Calculated properties

Formula; Space group; Functional; Absorption of a small sphere in water (400 to 700 nm) [μm²/μm³]; Absorption of a small sphere in water (700 to 1350 nm) [μm²/μm³]
intermetallic VMnPtGa; F-43m; DFT (r2SCAN); 11; 7.2
Sc5SiTe5; C2/m; r2SCAN+rVV10; 13; 4.3
barium platinum arsenide (Ba3Pt2As4); C2/m; r2SCAN+rVV10; 13; 4.0
LaPtAuAl5; Imm2; DFT (r2SCAN); 11; 4.8
intermetallic La8RhAg2; C2/m; DFT (r2SCAN); 20; 4.3
calcium scandium gallium oxide (Ca2ScGaO); P4/mmm; DFT (r2SCAN); 21; 4.7
titanium copper aluminum nitride (Ti3CuAl2N); Fd-3m; DFT (r2SCAN); 15; 4.8
scandium palladium antimonide (Sc2Pd9Sb); P4/mmm; DFT (r2SCAN); 11; 4.4
PtSbS4; C2/m; r2SCAN+rVV10; 5.7; 2.7
Y2TiPt3Si4; P-4m2; DFT (r2SCAN); 17; 5.5
intermetallic ScMgAgSn; Pmmm; DFT (r2SCAN); 17; 7.2
intermetallic La5Mg4Ag4; I4/m; DFT (r2SCAN); 24; 5.2
intermetallic Pt2Ag8Au; C2/m; DFT (r2SCAN); 26; 4.1
VRuBi; P4/nmm; r2SCAN+rVV10; 7.7; 3.3
intermetallic Ba2Pd3ZnSn4; P-4m2; DFT (r2SCAN); 29; 6.2
titanium tungsten boride (TiW4B6); Cmmm; DFT (r2SCAN); 16; 3.5
intermetallic Mg2Ti; P-3m1; DFT (r2SCAN); 12; 2.6
yttrium nickel silicide (Y2Ni5Si4); Fmmm; DFT (r2SCAN); 18; 8.4
intermetallic Ba2PdPt3In4; P-4m2; DFT (r2SCAN); 28; 5.6
SnTeSe4; P2/m; r2SCAN+rVV10; 6.7; 1.9
Co3InGe2; P6/mmm; DFT (r2SCAN); 16; 4.8
SrNi2P4; Fddd; DFT (r2SCAN); 14; 7.9
intermetallic HfWMn2; Fm-3m; DFT (r2SCAN); 6.6; 2.3
platinum copper antimonide (PtCuSb4); P2_1/c; DFT (r2SCAN); 10; 3.4